First-principles data

[DFT (PBEsol)] RhCo [P6̄m2, No. 187], (112̄0) surface plane, 5.2-Å-thick slab: N(E) within ~0.2 eV of EF = 1.447 states/eV per atom, spin polarisation in the vicinity of the Fermi level = -38.97 %, maximum local spin moment = 2.020 Bohr magnetons
[DFT (r2SCAN)] L12 CuNi₃, (111) surface plane, 4.0-Å-thick slab: N(E) within ~0.2 eV of EF = 0.861 states/eV per atom, spin polarisation in the vicinity of the Fermi level = -53.37 %, maximum local spin moment = 0.816 Bohr magnetons
[DFT (PBE)] Co2AlSi2 [P-3m1]: N(E) within ~0.2 eV of EF = 0.308 states/eV per atom
[DFT-LDA] LaTiGe₂ [Cmcm, No. 63]: N(E) within ~0.2 eV of EF = 0.648 states/eV per atom
[DFT (PBE)] CoAg [P6̄m2, No. 187] (remark: doubtful): N(E) within ~0.2 eV of EF = 1.008 states/eV per atom
[DFT (r2SCAN)] orthorhombic NiGe: N(E) within ~0.2 eV of EF = 0.270 states/eV per atom
[RPBE] ReRu3 [P63/mmc], (0001) surface, 6.5 Å film: N(E) within ~0.2 eV of EF = 0.770 states/eV per atom
[DFT (r2SCAN)] C49 TiSi₂, (100) surface plane, 8.9-Å-thick slab: N(E) within ~0.2 eV of EF = 0.542 states/eV per atom
[DFT (PBEsol)] ZrSnSe₂Te₂ [Pm, No. 6], atomically thin sheet, 2 ML: N(E) within ~0.2 eV of EF = 0.270 states/eV per atom
[DFT (PBEsol)] WGeSi, film, in (100) orientation,, thickness of about 8 Å, with substitution of the outermost Ge by V: N(E) within ~0.2 eV of EF = 0.691 states/eV per atom, spin polarisation in the vicinity of the Fermi level = 21.30 %, maximum local spin moment = 0.975 Bohr magnetons
[DFT (PBE)] TaW₂, film, in (101̄0) orientation,, thickness ≈ 8 Å, indexed as {211} in the underlying cubic cell, Nb substituted for the outermost W: N(E) within ~0.2 eV of EF = 0.986 states/eV per atom
[DFT (r2SCAN)] CoCuAl [F4̄3m, No. 216], (110) surface plane, 3.9-Å-thick slab: N(E) within ~0.2 eV of EF = 0.579 states/eV per atom, spin polarisation in the vicinity of the Fermi level = -16.79 %, maximum local spin moment = 1.588 Bohr magnetons
[optB88-vdW] ε-HfH₂, (100) surface plane, 8.7-Å-thick slab: N(E) within ~0.2 eV of EF = 0.366 states/eV per atom
[DFT (PBE)] Ta₅As₄ [I4/m, No. 87], (110) surface plane, 20.8-Å-thick slab: N(E) within ~0.2 eV of EF = 0.407 states/eV per atom
[DFT (PBEsol)] WSi₂, film, in (110) orientation,, thickness: approx. 11 Å: N(E) within ~0.2 eV of EF = 0.473 states/eV per atom
[DFT-LDA] VO₂(R), (100) surface plane, 11.3-Å-thick slab: N(E) within ~0.2 eV of EF = 0.595 states/eV per atom, spin polarisation in the vicinity of the Fermi level = 29.32 %, maximum local spin moment = 1.083 Bohr magnetons
[r2SCAN+SOC] Sr₃Hg₂ [P4/mbm, No. 127], (100) surface plane, 4.6-Å-thick slab: N(E) within ~0.2 eV of EF = 0.688 states/eV per atom
[DFT-LDA] HfVTe₄ [P2/m, No. 10], atomically thin sheet, 2 ML: N(E) within ~0.2 eV of EF = 0.588 states/eV per atom, spin polarisation in the vicinity of the Fermi level = 50.39 %, maximum local spin moment = 1.175 Bohr magnetons
[vdW-DF-C09] Li2AgCd, (110) film, about 9 Å thick, with Hg for the outermost Ag: N(E) within ~0.2 eV of EF = 0.421 states/eV per atom
[DFT (PBE)] PtNiGe₂ [P2₁/m, No. 11], (010) surface plane, 7.2-Å-thick slab: N(E) within ~0.2 eV of EF = 0.502 states/eV per atom
[revPBE] AgCu2Sn [Pmn21], (100) surface, 4.4 Å film: N(E) within ~0.2 eV of EF = 0.412 states/eV per atom
[PBE+D4] SrZnAlSi₂ [P3m1, No. 156]: N(E) within ~0.2 eV of EF = 0.357 states/eV per atom
[DFT (PBE)] HfNbC₂ [P4/mmm, No. 123], (110) surface plane, 9.1-Å-thick slab: N(E) within ~0.2 eV of EF = 0.236 states/eV per atom
[DFT (PBEsol)] Li2ZnSi3 [P3m1], (11-20) surface, 8.1 Å film: N(E) within ~0.2 eV of EF = 0.267 states/eV per atom
[DFT (PBE)] Ru₂PtNi [P4mm, No. 99], (110) surface plane, 3.8-Å-thick slab: N(E) within ~0.2 eV of EF = 1.565 states/eV per atom
[DFT (PBEsol)] MgAgN [Pnma, No. 62], (010) surface plane, 5.4-Å-thick slab (remark: doubtful): N(E) within ~0.2 eV of EF = 0.276 states/eV per atom
[DFT-LDA] ZrTiTe4 [P2/m], sheet, 1 layer (remark: doubtful): N(E) within ~0.2 eV of EF = 0.351 states/eV per atom
[vdW-DF-cx] AuAlTe₂ [R3m, No. 160], (112̄0) surface plane, 6.7-Å-thick slab: N(E) within ~0.2 eV of EF = 0.288 states/eV per atom
[SCAN] ordered Mo₀.₅W₀.₅Si₂ [Cmmm, No. 65] (remark: doubtful): N(E) within ~0.2 eV of EF = 0.064 states/eV per atom
[DFT-LDA] CoNi₃Si₂ [P2₁/m, No. 11], (010) surface plane, 3.7-Å-thick slab: N(E) within ~0.2 eV of EF = 1.082 states/eV per atom
[rev-vdW-DF2] MoReS₄ [Pm, No. 6], atomically thin sheet, 1L: N(E) within ~0.2 eV of EF = 0.519 states/eV per atom
[DFT (PBE)] HfTiN [Cmmm, No. 65], (100) surface plane, 7.0-Å-thick slab: N(E) within ~0.2 eV of EF = 0.755 states/eV per atom